Formula	Symmetry	System	Theory	Result
MgHg2Se3	Imm2	-	PBEsol, harmonic	lowest Γ-point optical phonon frequency (PBEsol, negative if imaginary) 24 cm⁻¹; PBEsol maximum zone-center phonon frequency without the nonanalytic term 278 cm⁻¹; PBEsol frequency of the softest cell-doubling mode (negative values denote imaginary modes) 19 cm⁻¹; most negative imaginary-mode wavenumber calculated with the PBEsol functional (0 if none) 0 cm⁻¹; highest phonon frequency calculated with PBEsol 281 cm⁻¹; average phonon frequency (PBEsol) 129 cm⁻¹
Rh5B2	No. 15	-	r2SCAN with the coupling to phonons	r2SCAN Sommerfeld coefficient 25.56 mJ/(mol K²)
SrZrO3	Pnma	-	AMSET without the carriers' screening of phonons (r2SCAN's bands fitted to HSE06's, with spin-orbit coupling)	Seebeck coefficient calculated with AMSET at 900 K and a hole concentration of 10¹⁹ cm⁻³ 670 μV/K; hole POP scattering rate at 900 K (undoped crystal) 1089.8 per ps; POP share of the total hole scattering rate at 900 K (pure crystal) 94 %; best-to-worst-axis S²σ ratio at 900 K from AMSET, at the hole concentration that maximises the best-axis S²σ 1.2
Al9Si2O16(BO3)	No. 31	-	r2SCAN0	high-frequency dielectric constant ε∞ 2.54; frequency of the softest optical mode at the Brillouin-zone center 95 cm⁻¹; max. Gamma-point phonon frequency (incl. LO/TO splitting) 1401 cm⁻¹
Zr2SeS5	No. 6	-	DD-r2SCANH with spin-orbit coupling	computed bandgap energy 2.04 eV
B2 MnZn	Pm-3m	(210) surface	r2SCAN	specific surface energy 1.62 J/m2
Bi2SiO5	Cmc21	-	PBE0	V/N 14.1 A^3/atom
PrRh6P4	P-6	(10-11) surface	r2SCAN	specific surface energy 1.40 J/m2